DFT results

Task: estimate the LDA result for wurtzite GaN co-doped with Zn (8.33% of cation sites) and Hf (8.33% of cation sites) (unstressed, one Ga40Zn4Hf4N48 SQS, uniform polarity inversion across the flat-layer hexagonal state) (remark: not checked against measurements).
Answer: energy barrier to polarisation reversal, ΔE_b 358.3 meV per formula unit, energy of the polarization-reversed state with respect to the starting state, for a fixed dopant arrangement 0.4 meV per formula unit and ferroelectric polarization P_s along c, half of the total reversal 2P_s 129.9 μC/cm2

Task: estimate the HSE06 on r2SCAN+rVV10 geometries result for polar orthorhombic (Pca21) ZrO2 with La on 12.5% of the cation sites and Ta on 12.5% of the cation sites (stress-free, one quasi-random Zr24La4Ta4O64 cell, uniform polarization reversal with the polar and spacer layers swapping roles) (remark: not checked against measurements; the polar phase is strongly distorted).
Answer: energy barrier to polarisation reversal, ΔE_b 16.0 meV per formula unit